SrO2 (space group I4/mmm)
functional: HSE06
calculated bandgap: 4.68 eV

SrHgI2 (space group R-3m)
functional: HSE06
calculated bandgap: 3.90 eV

C3H5ClN4O4 (space group P21/c)
functional: HSE06
calculated bandgap: 3.26 eV

CsTl2Cu2F7 (space group Immm)
functional: HSE06
calculated bandgap: 3.62 eV

Y2TiZnAs2O2 (space group P-4m2)
functional: HSE06
calculated bandgap: 0.00 eV

CaRuO4 (space group P-1)
functional: HSE06
calculated bandgap: 2.28 eV

LiTiI4 (space group P2/m)
functional: HSE06
calculated bandgap: 2.37 eV

KLi2Sb3S6 (space group C2/m)
functional: r2SCAN
calculated bandgap: 0.77 eV

(NH4)2Mg(SO4)2·6H2O (space group P21/c)
functional: r²SCAN+rVV10
calculated bandgap: 5.93 eV

W5NiIr4 (space group P4/mmm)
functional: r2SCAN
calculated bandgap: 0.00 eV

K2AgCdCl5 (space group Cmc21)
functional: r²SCAN+rVV10
calculated bandgap: 2.68 eV

NaGd2F7 (space group R-3m)
functional: HSE06
calculated bandgap: 8.90 eV

RaSn2Cl6 (space group C2/m)
functional: r²SCAN+rVV10
calculated bandgap: 3.46 eV

HfMo2O8 (space group P-3m1)
functional: GW (G₀W₀@r²SCAN)
calculated bandgap: 5.60 eV

CsKSiTeS2 (space group C2/m)
functional: r²SCAN+rVV10
calculated bandgap: 2.32 eV

CsSrZnCl5 (space group C2/c)
functional: HSE06
calculated bandgap: 6.19 eV

CaMg14VO16 (space group Pmmm)
functional: HSE06
calculated bandgap: 2.76 eV

Cs2LiCl3 (space group Cmcm)
functional: HSE06
calculated bandgap: 6.63 eV

K6IrF12 (space group R-3)
functional: HSE06
calculated bandgap: 0.00 eV

CeCdPN (space group R-3m)
functional: HSE06
calculated bandgap: 1.17 eV

CaNi2Sn2 (space group C2/m)
functional: r2SCAN
calculated bandgap: 0.00 eV

Rb2GeCl5F (space group I4mm)
functional: r²SCAN+rVV10
calculated bandgap: 2.82 eV

Rb2Ag2SnTe4 (space group Fmm2)
functional: HSE06
calculated bandgap: 1.11 eV

Fr2PtP2 (space group Cmcm)
functional: HSE06
calculated bandgap: 1.53 eV